Computed values

When Au₂La₃ (I4/mmm) is calculated with r2SCAN meta-GGA, the density of electronic states g(E) within roughly 0.2 eV on either side of the Fermi level is 0.897 states/eV per atom.